Simulation summary

A neutral missing As atom in La6As2P3S (C2/m, #12) (calculated in a cell of 36 atoms) was studied in HSE03, where its DOS within ~0.4 eV of EF equals 0.304 states/eV per atom.

Within DFT (r2SCAN), Te substituting for B in Ta3B2 (P4/mbm) (1 in 12) is found to have a DOS within ~0.4 eV of EF of 0.249 states/eV per atom.